{"compound": "GaAs", "space_group": "F-43m", "system": "O in an interstitial site at the Ga core of the perfect 60° dislocation, Burgers vector 1/2⟨110⟩, line along ⟨110⟩, glide plane (111), core structure: glide set, with a 5/7 ring and a single period, one defect per 16.0 Å of line", "method": "r²SCAN", "nearest-neighbor distance of O at the dislocation core, charge state 0 [angstrom]": 1.83, "Löwdin charge on O at the dislocation core in charge state 0 [e]": -0.69, "separation between the most favourable binding site and the centre of the dislocation core in charge state 0 [angstrom]": 0.8, "ΔV/V (Voronoi) of its most favorable site in the clean core (q = 0) [%]": 4.9}